Calculated properties

the gas-phase ion-pair formation e⁻ + InI3 → InI2⁺ + I⁻ + e⁻ by ωB97M-V//ωB97X-D3(BJ) (remark: not checked against measurements) => thermochemical threshold Eth(0 K) 6.96 eV
amorphous HfO2 with 6.7 OH per nm², trichloro(cyclopentadienyl)hafnium adsorbed on a full inhibitor layer of (dimethylamino)trimethylsilane (bound by SiMe3(NMe2) + H* → SiC3H9* + C2H7N; 2.5 per nm²), 1.19 nm² cell by optB88-vdW//r2SCAN+rVV10 (remark: not checked against measurements; one patch of a glass that a learned potential made) => molecular ΔE_ads (negative for binding) -0.93 eV
low-density a-InGaZnO₄ (ρ = 4.75 g/cm³), Zn atom (with a share of the trapped electrons; neighbours O at 2.00, 2.00 and 2.40 Å; nearest metal In at 2.61 Å; 3.88 Å from the defect) at interstitial H (charge -1; as a hydroxyl; nearest metals Zn at 2.3 Å, Ga at 2.3 Å, In at 2.6 Å, In at 2.8 Å and In at 2.8 Å) by HSE06 ΔSCF on r2SCAN geometries (remark: not checked against measurements; a learned potential made the glass; it may ionize in a larger cell; metals trap two of the electrons, and in HSE06 such forms are almost never as stable as charge +1; includes a lasting rearrangement of the glass; without the cell's charged background, about 0.2 eV higher per unit of positive charge) => ΔBE(Zn 2p) relative to the Zn mean in the defect-free film -0.04 eV
Si–Br bond cleavage in SiH₃-Br by OH⁻ in aqueous solution, explicit solvation by 3 extra waters, 1 molar etchant, direct channel, not via an adduct by ωB97M-V/SMD//B3LYP-D4 (remark: this method missed its lab check; rough, as its top isn't a saddle) => Gibbs free energy barrier at 25 °C (largest rise from the reactants or any preceding minimum) 29.8 kJ mol⁻¹, log10 of the per-bond transition state theory rate in s⁻¹ at 25 °C in 1 M etchant 7.6
an O vacancy with added H near the interface of amorphous Al2O3 on amorphous InGaZnO4, 5.1 Å into the amorphous Al2O3 from interface 1 by TASK (remark: one site in one model; the passivant doesn't stay bonded at the defect; the same calculation in HSE06 missed its lab check) => (+3/+1) charge transition level above the a-InGaZnO₄ VBM 1.91 eV
amorphous form of In₂O₃, In atom (bonded to 6 O; 2.55 Å from the defect) at interstitial H (charge -1; as a hydroxyl; nearest metals In at 2.3 Å, In at 2.6 Å, In at 2.7 Å, In at 2.8 Å and In at 3.0 Å) by r2SCAN (remark: not checked against measurements; a learned potential made the glass; it may ionize in a larger cell; metals trap two of the electrons, and in HSE06 such forms are almost never as stable as charge +1; includes a lasting rearrangement of the glass; without the cell's charged background, about 0.2 eV higher per unit of positive charge; with the core hole its sign may differ) => In 1s binding energy shift in the initial-state approximation, relative to the In mean in the pristine film -0.20 eV, In 1s binding energy shift in the initial-state approximation, relative to the same atom without the defect 0.21 eV
Ru(0001) with a quarter monolayer of atomic oxygen adsorbed at hcp hollows in a (2×2) arrangement, surface O atom (bonded to Ru, and to Si of the adsorbate; 0.8 Å above the adsorbate-free surface's top heavy atom) beside reacted SiH3Cl (split into ClHSi (on O and Ru) and 2 × H (on Ru)), areal coverage of 0.99 per square nanometer by r2SCAN ΔSCF on r2SCAN+rVV10 geometries (remark: its lab check passed, but had no case like this; other products may be lower) => O 1s binding energy (referenced to the Fermi level, calibrated to one measured line) 529.25 eV
Zr3Cu2Zn [Fd-3m], r2SCAN structure by r2SCAN + SOC => mean Fermi velocity vF 2.02 ×10⁵ m/s
diffusion of silver atoms along the Σ9 coincidence-site-lattice symmetric tilt boundary (221)[11̄0] in fcc copper by PBEsol (remark: the same calculation in r2SCAN missed its lab check) => Ag_Cu–V_Cu pair migration barrier along [114̄] 1.07 eV, diffusion barrier of the Ag interstitial or interstitialcy along [11̄0] 0.54 eV, diffusion barrier of the Ag interstitial or interstitialcy along [114̄] 0.90 eV
HfF4(100) with one added HfF4 unit, reaction Hf* + 4 F* + 3 SiCl4(g) → HfFCl3(g) + 3 SiFCl3(g) at the added Hf atom (originally bonded to 6 F), 1.52 nm² cell by r2SCAN+rVV10 (remark: this method missed its lab check on which materials etch) => ΔE_overall per atom removed 1.05 eV
clean Mo(110) surface, reaction [C5H14NSi]* + GaMe3 → Me* + [C5H14NSi]GaMe2* (GaMe3 = trimethylgallium) at a full inhibitor layer of (dimethylamino)trimethylsilane (bound by SiMe3(NMe2) → SiC5H14N* + ½ H2; 2.0 per nm²), slab cell with a surface area of 1.54 nm² by r2SCAN+rVV10 (remark: not checked against measurements) => ΔEr for forming the adsorbed products from the non-interacting reactants 0.15 eV
clean Ir(111) surface, surface Ir atom (bonded to 9 Ir, and to S of the adsorbate; 0.1 Å above the adsorbate-free surface's top heavy atom; one of 3 alike) beside reacted COS (split into CO (on Ir) and S (on Ir)), areal coverage of 0.98 per square nanometer by PBEsol ΔSCF on r2SCAN+rVV10 geometries (remark: its lab check passed, but had no case like this; other products may be lower) => Ir 4f7/2 binding energy (referenced to the Fermi level, calibrated to one measured line) 60.53 eV, Ir 4f7/2 core-level shift with respect to the substrate line -0.27 eV
3-layer stack of MoSi2N4 in AbBcBbA BcCaCcB AbBcBbA stacking, stacking listed bottom to top, anions in uppercase by rev-vdW-DF2 (remark: not checked against measurements) => ⟨φ⟩_2 − ⟨φ⟩_1 (layer averages of the electrostatic potential at the atoms, numbered from the lowest layer) 133.6 mV, ⟨φ⟩_3 − ⟨φ⟩_2 (layer averages of the electrostatic potential at the atoms, numbered from the lowest layer) -133.6 mV
molybdenum disilicide [I4/mmm, no. 139], freestanding 1.81 nm thick membrane with (110) surface orientation, made, 8-atomic-layer slab, ordered F adsorption on the top side at a coverage of 5.6 × 10¹⁴ atoms/cm², conduction along [11̄1̄] at 300 K by RPBE on rescaled r2SCAN geometries (remark: not checked against measurements) => ballistic conductance normalised to width 5.97 G₀/nm, G_ballistic/A 0.253 ×10¹⁵ S/m², Sharvin conductance per unit area relative to the bulk value 1.74, electrical conductivity normalized to the bulk value for the same constant relaxation time 0.960, ballistic conductance relative to the clean film along the same crystal direction 0.871
a free-standing (101) film of 8 cation layers cut from polar orthorhombic (Pca21) ZrO2, polar axis c, with 1 × (O replaced by NH) on each face per 37 Å² cell by r2SCAN+rVV10 (remark: not checked against measurements; it may have no barrier to the lower form; only metastable) => d_avg(NH–cation) for 3-fold coordination at the positive polar surface 2.27 Å, ⟨q_Bader⟩ for NH coordinated by 3 cations on the positive polar face -1.20 e, average M–O_2c bond length on the positive polar face 2.01 Å, average Bader charge of 2-fold coordinated O on the positive polar surface -1.26 e, average M–O_3c bond length on the positive polar face 2.13 Å, average Bader charge of 3-fold coordinated O on the positive polar surface -1.33 e
gas-phase dissociative ionization e⁻ + SiMe3(OCH2CF3) → SiMe2(OCH2CF3) + CH3⁺ + 2 e⁻ by r2SCAN-D4//ωB97X-D3(BJ) (remark: not checked against measurements) => thermochemical threshold Eth(0 K) 13.82 eV
α-cristobalite SiO₂(101) with mixed OSiMe3/OH termination (2.4 and 2.4 nm⁻², respectively), etch step (*O)Si(CH3)3 + HI(g) → (*O)SiI(CH3)2 + CH4(g) (HI replacing CH3), A = 1.63 nm² per surface cell by transition-state theory on r2SCAN+rVV10 (remark: this method missed its lab check on barriers) => log10 of the rate per empty site in s⁻¹ for gas-phase reactant at 1 Torr crossing the barrier at 25 °C -19.3, log10 of the rate per empty site in s⁻¹ for gas-phase reactant at 1 Torr crossing the barrier at 250 °C -10.2, log10 of the rate per empty site in s⁻¹ for gas-phase reactant at 1 Torr crossing the barrier at 600 °C -5.4, log10(k/s⁻¹) from the adsorbed state at 25 °C -12.0, log10(k/s⁻¹) from the adsorbed state at 250 °C -2.1
AlHI₂(ads) on NiAl(110) with Al/Ni termination by detailed balance with unit sticking on RPBE//rev-vdW-DF2 (remark: the same calculation in rev-vdW-DF2 missed its lab check on binding energies) => log10(kd/s⁻¹) for desorption at 200 °C 4.6, log10(kd/s⁻¹) for desorption at 300 °C 6.8, log10(kd/s⁻¹) for desorption at 400 °C 8.3
alpha-calcium fluoride, La_Ca, charge +1, atom: F with 1 La at 2.39 Å and 3 Ca at 2.40 Å, 2.4 Å from the defect by PBEsol ΔSCF on r2SCAN geometries (remark: such values missed their lab check, which had only other elements) => F 1s binding energy shift with respect to the pristine bulk 0.95 eV
pseudomorphic Zn/Os(0001) by RPBE (remark: the same calculation in r2SCAN+rVV10 missed its lab check on wetting) => wetting energy per atom for monolayer 1 (relative to unstrained bulk metal, negative if wetting is favorable) -0.73 eV, layer 2 addition energy per atom, relative to the equilibrium bulk metal -0.13 eV, layer 3 addition energy per atom, relative to the equilibrium bulk metal -0.04 eV, change in surface energy on adding the first monolayer, relative to the bulk metal -1.78 J/m^2, Eb(1 ML) = (E_slab + N E_atom − EML/slab)/N 1.47 eV, burial energy per atom of the first monolayer, below the substrate's top layer 1.20 eV
N(CH₃)₂ on γ-phase TiAl(110) with Al termination, lateral cell area: 1.37 nm² by RPBE//rev-vdW-DF2 (remark: not checked against measurements) => integral formation energy per adsorbate at 0.7 nm⁻² coverage, vs. CH₄(g), NH₃(g) and H₂(g) 1.96 eV, integral formation energy per adsorbate at 1.5 nm⁻² coverage, vs. CH₄(g), NH₃(g) and H₂(g) 1.98 eV, integral formation energy per adsorbate at 2.2 nm⁻² coverage, vs. CH₄(g), NH₃(g) and H₂(g) 2.08 eV, integral formation energy per adsorbate at 2.9 nm⁻² coverage, vs. CH₄(g), NH₃(g) and H₂(g) 2.13 eV, integral formation energy per adsorbate at 3.7 nm⁻² coverage, vs. CH₄(g), NH₃(g) and H₂(g) 2.24 eV, integral formation energy per adsorbate at 4.4 nm⁻² coverage, vs. CH₄(g), NH₃(g) and H₂(g) 2.37 eV
Sn single atom on defective free-standing 1H-WS₂ monolayer with one missing W atom by HSE06+rVV10 on r2SCAN+rVV10 geometries (remark: the same calculation in r2SCAN+rVV10 missed its lab check) => binding strength at the deepest site, measured from the isolated atom (positive if bound) 5.79 eV, transition-state energy relative to the isolated atom, for passage through the sheet -3.40 eV, lowest-energy-site energy with respect to an adatom on the pristine monolayer -4.80 eV, transition-state energy of through-layer migration, adatom on the pristine layer as reference -2.41 eV
reactant complex of the gas-phase abstraction Rh(C2H4)2(acac) + OH → Rh(CH3C(O)CHC(CH2)O)(C2H4)2 + H2O, doublet; acac: acetylacetonate by ωB97X-D3(BJ) => C–H distance (bond broken in the reaction) 1.10 Å, C-H Mayer bond order (bond broken by the reaction) 0.95, r_O–H (bond formed during the reaction) 4.27 Å, O–H Mayer BO (bond made in the reaction) 0.00
IrH(CO)₄···H pre-reaction complex for gas-phase abstraction leading to Ir(CO)₄ + H₂, spin-1/2 state by ωB97X-D3(BJ) => entropy difference ΔS vs. free reactants (298 K, 1 bar) -51.2 J/(mol K), Hirshfeld charge of the first reactant fragment 0.00 e, integrated spin density on the atoms of reactant 1 0.01
the gas-phase reaction MoF5(OtBu) → MoF5 + OtBu by a collision-limit estimate on r2SCAN-D4//PBE0-D3(BJ) (remark: not checked against measurements) => upper bound on log10(k∞/s⁻¹) at 200 °C -14.2, upper bound on log10(k∞/s⁻¹) at 300 °C -8.3, upper bound on log10(k∞/s⁻¹) at 400 °C -4.2
amorphous In-Ga-Zn oxide (In:Ga:Zn = 3:1:1), O atom (bonded to 3 In and 1 Zn; 3.33 Å from the defect) at an O vacancy (charge 0; the missing O was bonded to 2 In and 2 Zn; nearest metals In at 1.8 Å, Zn at 2.0 Å, Zn at 2.1 Å, In at 2.4 Å and Zn at 3.2 Å) by r2SCAN (remark: such values missed their lab check; a learned potential made the glass) => C_Q (e²qQ/h) of ¹⁷O 2.23 MHz, quadrupolar asymmetry 0.12
H-capped (001) face of silicon with 2×1 periodicity, band of the bend of SiH bonded to three Si (mixed with the rock of BH2 bonded to Ge and Si; the lower in wavenumber of 2 such; one mode per cell) at the reacting site after the step BH3(g) + H* → BH2* + H2(g) (at a surface Ge atom next to Si), A_cell = 2.4 nm² by PBEsol (remark: not checked against measurements; the product may have lower forms; rough, from few k-points) => in-plane infrared intensity Ix + Iy per cell 67 km/mol
beta-silicon nitride [P6₃/m, no. 176], V_Si-V_N, charge -1, on the N site with 3 Si at 1.73 Å and the N site with 3 Si at 1.73 to 1.74 Å, atom: N with 1 N at 1.52 Å and 2 Si at 1.72 to 1.76 Å, part of the defect by HSE06 ΔSCF on r2SCAN geometries (remark: such values missed their lab check) => ΔEB(N 1s) relative to the perfect-crystal N site average 0.61 eV
AlN(101̄0) surface with one NH₂ bonded to each topmost Al atom and one H to each topmost N atom, reaction N-H* + GaMe3 → N-GaMe2* + CH4 (first ligand exchange), lateral cell size 0.93 nm² by r2SCAN+rVV10 (remark: this method missed its lab check on barriers) => energy barrier relative to the adsorbed reactants 1.40 eV, energy of the activated complex with the isolated reactants taken as zero 0.31 eV, activation barrier for the reverse reaction, starting from the adsorbed products 1.08 eV
clean (010) surface of orthorhombic NiSi (Pnma setting with b < a and b < c), etch step HBr(g) → Br (on 2 Ni and 1 Si) + H (on 1 Si) (HBr breaking its H-Br bond), A = 1.13 nm² per surface cell by r2SCAN+rVV10 (remark: the surface is metastable, as it has a lower form) => ZPE correction to E_ads before reaction 0 eV, zero-point vibrational energy correction to the reaction energy, separated reactants to product 0.06 eV
zircon-type hafnium orthosilicate, Y_Hf, charge-state-specific ground-state geometry by HSE06 (remark: the supercell may bias an open shell's anisotropy; not checked against measurements) => minimum principal component of the elastic dipole tensor for q = 0 (positive = expansive) 12.1 eV, intermediate principal elastic dipole component, charge 0 (sign convention: positive = expansive) 14.5 eV, P1 in the 0 charge state (elastic dipole principal values ordered P1 ≥ P2 ≥ P3, positive for dilatation of the crystal) 17.7 eV
AlH(CH₃)Cl adsorbed on the Al-terminated θ-CuAl₂(001) surface by detailed balance with unit sticking on RPBE//rev-vdW-DF2 (remark: the same calculation in rev-vdW-DF2 missed its lab check on binding energies) => log10(kd/s⁻¹) for desorption at 200 °C 5.7, log10(kd/s⁻¹) for desorption at 300 °C 7.7, log10(kd/s⁻¹) for desorption at 400 °C 9.1